Calculated properties

Compound & Case & Theory & Remark & Result \\
\hline
metathesis reaction Zn(CH$_3$)$_2$ + Si$_2$H$_6$ → ZnH(CH$_3$) + CH$_3$SiH$_2$SiH$_3$ in the gas phase & - & transition-state theory with Eckart tunneling on PBE0-D3(BJ)//ωB97X-D3(BJ) & not checked against measurements & log₁₀ of the second-order rate constant (cm³ molecule⁻¹ s⁻¹) in the infinite-pressure limit at 100 °C -32.4; log₁₀ of the second-order rate constant (cm³ molecule⁻¹ s⁻¹) in the infinite-pressure limit at 200 °C -28.5; log₁₀ of the second-order rate constant (cm³ molecule⁻¹ s⁻¹) in the infinite-pressure limit at 300 °C -25.9; log₁₀ of the second-order rate constant (cm³ molecule⁻¹ s⁻¹) in the infinite-pressure limit at 400 °C -24.1 \\
gas-phase reaction Hf(MeCp)2(CH3)2 + HOSiH2OSiH2OH → Hf(OSiH2OSiH2OH)(MeCp)(CH3)2 + MeCpH & path: direct proton transfer from the second OH; second reactant: a molecular model of a pair of neighbouring silanols; surface modeled: silica; MeCpH: 1-methylcyclopentadiene & r2SCAN-D4//ωB97X-D3(BJ) & not checked against measurements; part of the path wasn't followed, so the barrier may be higher & enthalpy of the singlet transition state for step 2 of 2 relative to the separated reactants at 298 K 22.0 kJ/mol \\
reaction Ir(acac)(CO)2(g) → Ir(s) + C2H4(g) + 1/2 C2H2(g) + 4 CO(g) + H2(g) & acac: acetylacetonate & RPBE//rev-vdW-DF2 & this method missed its lab check, putting depositions too far uphill & ΔE$_{elec}$ of reaction 5.19 eV; free energy change of the reaction at 200 °C, 1 bar of each gas 0.70 eV; free energy change of the reaction at 300 °C, 1 bar of each gas -0.11 eV; free energy change of the reaction at 400 °C, 1 bar of each gas -0.92 eV \\
surface-bound Al(CH$_3$)$_2$Br on aluminum-terminated Al$_3$Ta(110) & - & detailed balance with unit sticking on optB88-vdW//rev-vdW-DF2 & the same calculation in rev-vdW-DF2 missed its lab check on binding energies & base-10 logarithm of the desorption rate constant in s⁻¹ at 200 °C 2.6; base-10 logarithm of the desorption rate constant in s⁻¹ at 300 °C 5.2; base-10 logarithm of the desorption rate constant in s⁻¹ at 400 °C 7.1 \\